Computed values

With DFT (r2SCAN), we obtain for Na4Ti11O24 (space group Cmcm) a high-frequency dielectric constant of 4.84, a frequency of the lowest-lying optical mode of 32 cm⁻¹, a maximum phonon frequency ω_max at Γ (with NAC) of 976 cm⁻¹ and a ν(Na) for oscillation in unison with its own images of 132 cm⁻¹. Calculations on RbSbS2 (space group C2/c, monoclinic) with DFT (r2SCAN) yield a high-frequency dielectric constant of 4.84. With DFT (r2SCAN), we obtain for RbScS2 (space group R-3m, rhombohedral) a high-frequency dielectric constant of 5.11, a frequency of the lowest-lying optical mode of 87 cm⁻¹, a maximum phonon frequency ω_max at Γ (with NAC) of 369 cm⁻¹, a largest principal refractive index of 2.36 and a largest principal Born effective charge of Sc of 4.37 e. Calculations on K2TeSe2 (space group Imm2, orthorhombic) with DFT (r2SCAN) yield a high-frequency dielectric constant of 6.47, a lowest zone-center optical phonon frequency of 54 cm⁻¹ and a maximum phonon frequency ω_max at Γ (with NAC) of 197 cm⁻¹. Calculations on CsNaPtP2 (space group Cmcm, orthorhombic) with DFT (r2SCAN) yield a high-frequency dielectric constant of 9.41. Calculations on KSnAs (space group P63mc, hexagonal) with DFT (r2SCAN) yield a high-frequency dielectric constant of 8.75. Calculations on K2Na(BF4)3 (space group C2, monoclinic) with DFT (r2SCAN) yield a high-frequency dielectric constant of 1.67. Calculations on ZnHfF6 (space group P312, trigonal) with DFT (r2SCAN) yield a high-frequency dielectric constant of 2.30, a lowest zone-center optical phonon frequency of 109 cm⁻¹ and a maximum phonon frequency ω_max at Γ (with NAC) of 630 cm⁻¹. Calculations on BeAl2Po4 (space group I-4, tetragonal) with DFT (r2SCAN) yield a high-frequency dielectric constant of 9.22. Calculations on Li3CuCl4 (space group Pm-3m, cubic) with DFT (r2SCAN) yield a high-frequency dielectric constant of 3.56, a frequency of the lowest-lying optical mode of 33 cm⁻¹, a maximum phonon frequency ω_max at Γ (with NAC) of 346 cm⁻¹ and a ν(Cu) for oscillation in unison with its own images of 46 cm⁻¹. With DFT (r2SCAN), we obtain for Na2Be3O4 (space group C2) a high-frequency dielectric constant of 2.71, a frequency of the lowest-lying optical mode of 143 cm⁻¹, a maximum phonon frequency ω_max at Γ (with NAC) of 1120 cm⁻¹ and a polar coupling factor 1/ε(∞) − 1/ε(0) of 0.244. Calculations on alpha-trilithium hexafluoroaluminate with DFT (r2SCAN) yield a high-frequency dielectric constant of 1.94.